Simulation summary

Within HSE06, an O vacancy with 2 N in place of 2 O beside it near the interface of amorphous HfO2 on amorphous In2O3 (z = 0.0 Å into amorphous HfO2, with z = 0 at interface 1) (remark: one site in one model; shallow levels aren't counted; the defect moves or rebonds away from this site; includes a wider rearrangement of the stack) is found to have a stable charge with the Fermi level at the VBM of amorphous In2O3 of 4 e and a stable charge with the Fermi level at the CBM of amorphous In2O3 of 3 e.